With BLYP, we obtain for Sr2MgGa3Al4 (C222) an average DOS within approximately ±0.4 eV of the Fermi level of 0.280 states/eV per atom.